Simulation summary

| crystal | symmetry | system | functional | remark | result | lab value |
|---|---|---|---|---|---|---|
| monoclinic Hg₅S₂SeTe₂ | C2/m, monoclinic | - | r²SCAN | doubtful | formation energy -0.1 eV per atom | - |
| lithium niobate-type FeTiO₃ | - | - | HSE06 | - | largest spin moment on one atom 3.710 μB | FeTiO3 (ilmenite, R-3): ordered moment 4 μB (for Fe) |
| monoclinic Cu₂GeS₃ | Cm, monoclinic | ordered Cm structure | PET-MAD-S 1.6 (machine-learned potential) | - | transverse speed of sound in a polycrystal 2.365 km/s; elastic Debye temperature 299.2 K | Cu2GeS3 (Cc): Debye temperature 254 K (300 K) |
| monoclinic Cu₃Ni₄Co | P2/m, monoclinic | (001) biaxial strain, ε = +2% | r²SCAN | - | density of states within about 0.2 eV of the Fermi level 0.867 states/eV per atom; spin polarisation near the Fermi level -60.33 %; largest spin moment on one atom 2.020 μB | - |
| trigonal NiPt₂Si₂ | P3m1, trigonal | - | r²SCAN | - | volume 16 Å³ per atom | - |
| monoclinic La₆As₂SbBi₃ | C2/m, monoclinic | - | r²SCAN | - | volume 34 Å³ per atom | - |
| monoclinic Si₇C | Pm, monoclinic | external pressure of 7.5 GPa | r²SCAN | - | lattice constant a 5.927 Å; lattice constant b 3.539 Å; lattice constant c 6.206 Å; density 2.661 g/cm³; mean distance to the nearest neighbour 2.097 Å; shortest distance from C to its first shell of neighbours 1.908 Å | - |
| W2MoCrN4 | P-62m | - | BEEF-vdW | doubtful: it includes the strain energy of another functional's geometry | energy relative to the P-6m2 order -16.68 meV/atom | - |
| rhombohedral Pt₂SSeTe₂ | R3m, rhombohedral | - | LDA | - | formation energy -0.1 eV per atom | - |
| tetragonal Ta₄Sc₅S | I4/mmm, tetragonal | - | PBEsol | doubtful | density of states within about 0.2 eV of the Fermi level 0.906 states/eV per atom | - |
| tetragonal PdNi₁₁Nb₂Ca₂ | I4/mmm, tetragonal | - | SevenNet-0 (machine-learned potential) | - | volume 14 Å³ per atom | - |
| rhombohedral In₂MgSiO₆ | R3̄, rhombohedral | using the MgY₂SiO₆ cell parameters | HSE06 | - | electron effective mass 0.31 electron masses | - |
| NiPtAuZn | P4/mmm | no spin | PBEsol | - | density of states within about 0.4 eV of the Fermi level 0.935 states/eV per atom; energy relative to the ferromagnetic start 0.99 meV per Ni atom | - |
| TaNbCo4 | P-3m1 | - | AM05 | doubtful | formation energy -0.2 eV per atom | - |
| Y3Sc3Ta2O14 | C2 | - | HSE06 | - | calculated smallest direct gap 5.270 eV | - |
| rhombohedral AgRuCa₂O₆ | R3, rhombohedral | - | r²SCAN | doubtful: it includes the strain energy of another functional's geometry | formation energy -1.8 eV per atom | - |